Calculated properties

At the r²SCAN level, a Zn atom (neighbours O at 2.02, 2.04, 2.10 and 2.11 Å; H at 1.76 Å; nearest metal Zn at 2.77 Å; 1.76 Å from the defect) at interstitial H (charge -1; as H on metal; nearest metals Zn at 1.8 Å, In at 2.0 Å, Zn at 2.1 Å, Ga at 3.1 Å and Ga at 3.4 Å) in a-InGaZnO4 model prepared by cooling at 3 K/ps (remark: not checked against measurements; a learned potential made the glass; usually not the lowest form at this charge; includes a lasting rearrangement of the glass; without the cell's charged background, about 0.2 eV higher per unit of positive charge; with the core hole its sign may differ) shows a ΔEB(Zn 1s, initial state) with respect to the pristine-film Zn average of 0.24 eV and an initial-state Zn 1s core-level binding energy shift relative to the same atom in the defect-free structure of -0.14 eV.

According to RPBE//r2SCAN+rVV10, the reaction HCl(g) → Cl(surface) + 1/2 H2(g) on Cl-covered Al(100) at a coverage of 18.9 Cl atoms/nm², starting from the clean surface (1.27 nm² surface cell) (remark: r2SCAN+rVV10 missed its lab check; a rebuilt layer, which a real surface needn't reach) has an integral reaction energy at this coverage, averaged from zero coverage of -0.81 eV.

According to ωB97M-V//ωB97X-D3(BJ), the gas-phase dissociative ionization e⁻ + W(NtBu)2(NMe2) → W(NtBu)(NMe2)⁺ + NtBu + 2 e⁻ (remark: not checked against measurements; a ground state's spin is unsure; spin-contaminated) has a thermodynamic energy threshold E_thr at 0 K of 11.91 eV.

At the GGA-PBEsol level, Sc-doped wurtzite GaN with Sc on 8.33% of cation sites ((0001) film, -3% epitaxial strain, one Ga44Sc4N48 SQS supercell) (remark: not checked against measurements) shows a piezoelectric coupling coefficient kt^2 of 0.5 %.

According to r2SCAN+rVV10//rev-vdW-DF2, CH2CHCH2O adsorbed on Co(0001) (remark: the same calculation in rev-vdW-DF2 missed its lab check) has a ΔE_form with CH4, H2O and H2 gases as the energy reference of 2.45 eV.

At the r2SCAN+rVV10 level, a Pca2_1 HfO2 (111) slab in vacuum (5 cation layers) (polar axis [001], F-substituted surfaces, 1 O per 45 Å² on each face exchanged for 2 F apiece) (remark: not checked against measurements) shows a cation Bader charge averaged over cation layer 1 (layer 1 at the positive polar face) of 2.67 e, a cation Bader charge averaged over cation layer 2 (layer 1 at the positive polar face) of 2.66 e, a cation Bader charge averaged over cation layer 3 (layer 1 at the positive polar face) of 2.66 e, a cation Bader charge averaged over cation layer 4 (layer 1 at the positive polar face) of 2.67 e and a cation Bader charge averaged over cation layer 5 (layer 1 at the positive polar face) of 2.67 e.

According to HISS + transition-state theory with a kT/h prefactor, an O vacancy near the interface of Si4O5N2 on Si(001) (4.7 Å into the amorphous Si4O5N2 from interface 1, total charge +1, reaction: among the atoms of Si-H-Si, a step that breaks Si-H and forms N-H) (remark: one path at one site in one model; a more direct path may be much lower; not checked against measurements) has a common logarithm of the forward rate coefficient in s⁻¹, with zero-point correction, at 125 °C of -29.2 and a common logarithm of the forward rate coefficient in s⁻¹, with zero-point correction, at 400 °C of -11.8.

At the PBEsol ΔSCF on r2SCAN+rVV10 geometries level, a C atom (bonded to 3 H and C) of intact adsorbed butanal on O(2×1)/Mo(110) with threefold-hollow adsorption at θ_O = 0.5 (surface concentration Γ = 0.89 nm⁻²) (remark: its lab check passed, but had no case like this; the hole is probably overscreened in this small cell) shows a C 1s core-level binding energy (CLBE, Fermi-level reference, aligned to one measured peak) of 284.66 eV.

At the ωB97M-V//ωB97X-D3(BJ) level, gaseous IrF3(NH2) (name: amidotrifluoroiridium) shows an Ir 5d component of the MO hosting the attached electron after geometry relaxation of the anion of 73 %, a F 2p component of the MO hosting the attached electron after geometry relaxation of the anion of 23 % and an excess-electron orbital RMS radius (optimised anion) of 1.4 Å.

According to RPBE, the bcc Mo(110) / 4 atomic planes of bcc Ta(110) / bcc Mo(110) junction (listed from the bottom up, strained by up to 3.1%, close-packed rows parallel) (remark: the same calculation in r2SCAN missed its lab check; an idealized interface) has a Dupré work of adhesion of the Ta/upper Mo interface of 5.23 J m⁻².

At the HSE06 on r2SCAN geometries level, an In atom (neighbours O at 2.03, 2.03, 2.07 and 2.29 Å; nearest metal Ga at 3.23 Å; 2.6 Å from the defect) at an O vacancy (charge +1; the missing O was bonded to 2 In and 1 Ga; nearest metals Ga at 1.9 Å, In at 2.2 Å, In at 2.6 Å, In at 3.5 Å and In at 3.7 Å) in non-crystalline In–Ga–Zn oxide with [In]:[Ga]:[Zn] = 3:1:1 (remark: a learned potential made the glass; it may ionize in a larger cell; this form is never the stable one in HSE06) shows a local s spin magnetization inside the PAW sphere of 0.008 electrons, a l = 1 projected spin population in the atom's PAW augmentation sphere of 0.001 electrons and a d-orbital spin population in the atom's PAW sphere of 0.000 electrons.

At the r²SCAN level, Hf0.5Zr0.5O2 in the polar orthorhombic phase (space group Pca2_1, No. 29) with uncompensated V_O on 1.56% of O sites (film orientation (001), biaxial strain +2%, alloy model: one Hf16Zr16O63 SQS, domain state: single, tensor axes: 1 = long axis, 3 = P direction from the fluorite reference) (remark: not checked against measurements) shows a substrate-clamped piezoelectric constant d33,f in the out-of-plane direction of -6.57 pm/V.

According to a collision-limit estimate on r2SCAN-D4//PBE0-D3(BJ), the gas-phase reaction AsHMe2 → AsMe2 + H (remark: not checked against measurements) has a log₁₀ of the upper-bound high-pressure-limit rate coefficient in s⁻¹ at 200 °C of -15.9, a log₁₀ of the upper-bound high-pressure-limit rate coefficient in s⁻¹ at 300 °C of -10.2 and a log₁₀ of the upper-bound high-pressure-limit rate coefficient in s⁻¹ at 400 °C of -6.2.

According to detailed balance with unit sticking on optB88-vdW//rev-vdW-DF2, TaF3 adsorbed on the Si-terminated TaSi2(10-12) surface (remark: the same calculation in rev-vdW-DF2 missed its lab check on binding energies; some starts fell apart, so it may be short-lived) has a desorption rate constant at 200 °C, log10(k/s⁻¹) of -14.3, a desorption rate constant at 300 °C, log10(k/s⁻¹) of -8.8 and a desorption rate constant at 400 °C, log10(k/s⁻¹) of -5.0.

According to HSE06 on r2SCAN+rVV10 geometries, Be-substituted TiO2 in the brookite phase (1 Be replacing Ti, 1 O vacancy, 8-f.u. cell) (energetically preferred among sampled configurations, mechanically free) (remark: the same calculation in r2SCAN+rVV10 missed its lab check; the brookite cell is partly reconstructed; these methods wrongly put other TiO2 phases below rutile; the brookite cell's phonons weren't tested) has an energy relative to rutile of -25.9 meV per formula unit.

According to r2SCAN molecular dynamics, the recoil ejection of H3O from the surface of α-quartz SiO2(0001) with 9.7 geminal silanols per nm², then modified (added HCl: 4.2 per nm²) (kick along the outward normal to the group H3O as a whole, which has no covalent bonds to the surface and whose O is outermost, 1.44 nm² cell at 0 K, one trajectory after a recoil of 7.099 eV) has a H3O restoring force (t = 6.37 fs) of 0.93 eV/Å, a H3O restoring force (t = 12.84 fs) of 1.37 eV/Å, a H3O restoring force (t = 19.56 fs) of 1.34 eV/Å, a H3O restoring force (t = 25.76 fs) of 1.13 eV/Å, a H3O restoring force (t = 33.71 fs) of 0.90 eV/Å and a H3O restoring force (t = 40.41 fs) of 0.76 eV/Å.

According to GGA-PBEsol, the Al adatom on the Al-terminated D0_22 Al3V(101) surface (bulk-truncated surface, most stable termination) (remark: not checked against measurements; this ideal face wouldn't be stable in equilibrium) has an effective formation energy at 300 °C relative to the stoichiometric bulk crystal of -0.42 eV.

According to transition-state theory on r2SCAN+rVV10, the reaction GaCH3(g) + H* → GaH(CH3)* (insertion in a surface bond) at a surface P atom on H-covered GaP(001)-2×2 (one H on each dimer, 1.18 nm² cell) (remark: not checked against measurements) has a base-10 logarithm of the per-site rate (s⁻¹, per free site) of barrier crossing from the gas at 1 Torr and 550 °C of 4.5, a base-10 logarithm of the per-site rate (s⁻¹, per free site) of barrier crossing from the gas at 1 Torr and 700 °C of 4.3, a log10[k(400 °C)/s⁻¹], starting from the adsorbed state of 9.3, a log10[k(550 °C)/s⁻¹], starting from the adsorbed state of 10.0 and a log10[k(700 °C)/s⁻¹], starting from the adsorbed state of 10.4.

At the GGA-PBEsol level, ZrO2:Ba (Pca2₁, 3.12% cation-site substitution, 1.56% of O sites vacant for charge balance) (film orientation (111), +1% biaxial strain, single quasi-random Zr31BaO63 supercell, lowest unconstrained path located for switching 32 formula units) (remark: not checked against measurements) shows an energy barrier for polarization reversal of 42.3 meV per formula unit.

According to binary-encounter-Bethe (BEB) theory on Hartree-Fock orbitals with an ωB97M-V threshold, gaseous Ta(NEtMe)2 (name: bis(ethylmethylamido)tantalum) (remark: not checked against measurements; Hartree-Fock's electronic state may differ from DFT's) has a total electron impact ionisation cross-section at 50 eV of 25.2 Å², a total electron impact ionisation cross-section at 70 eV of 26.4 Å², a total electron impact ionisation cross-section at 100 eV of 25.5 Å², a total electron impact ionisation cross-section at 200 eV of 20.1 Å², a total electron impact ionisation cross-section at 500 eV of 11.7 Å² and a total electron impact ionisation cross-section at 1000 eV of 7.09 Å².

At the ωB97X-D3(BJ) level, gaseous tBuI⁺ (doublet, cation of: tert-butyl iodide) shows a shortest C–H bond of 1.099 Å, a largest bond distance r(C–H) of 1.105 Å, a d(C–C) of 1.511 Å and a length of the C–I bond of 2.320 Å.

At the PBEsol + Boltzmann transport with a constant mean free path level, SrPtGe [P213] (r2SCAN structure) (remark: the same calculation in r2SCAN missed its lab check) shows an apparent carrier concentration from the magnitude of the mean Hall coefficient at 295 K of 0.572 ×10²² cm⁻³ and a Hall mobility μH at 295 K per nanometer of mean free path of 2.63 cm²/(V s).

At the HSE06 + Boltzmann transport with a constant relaxation time level, Li2IrGa [F-43m] (r2SCAN structure) (remark: the same calculation in r2SCAN missed its lab check on Hall coefficients for a constant mean free path; the mean Hall coefficient's sign depends on the scattering that is assumed) shows an ordinary low-field Hall coefficient RH at 295 K (negative for electrons) of 0.228 ×10⁻¹⁰ m³/C.

At the HISS level, Ga_i in beta-Ga2O3 [C2/m, #12] (spin state with total moment 0 μB for defect charge +3 and 1 μB for defect charge +2) (remark: one charge is never the lowest (negative U); this method missed its lab check) shows a (+3/+2) CTL above the VBM of 4.42 eV and a (+3/+2) CTL below the CBM of 0.97 eV.